Compound; Space group; Theory; Remark; Magnetic moment per atom [μB per atom]
CoSn; No. 129; DFT-r2SCAN; -; 0.8
MgNiO(BO3); No. 14; r2SCAN+U; -; 0.0
TaNiB; No. 63; DFT-r2SCAN; -; 0.0
ZrAsF; No. 1; r2SCAN+rVV10; -; 0.0
ZrPt; No. 63; DFT-r2SCAN; -; 0.0
ZnIn2GeN4; Pc; DFT-r2SCAN; -; 0.0
ordered Ga0.5Al1.5O3; No. 148; DFT-r2SCAN; -; 0.0
Pt3C; No. 12; DFT-r2SCAN; the magnetic order is undecided; 0.0